Calculations on MgSc2SnO6 (R3) with r2SCAN yield an electron effective mass m* of 0.57 m₀.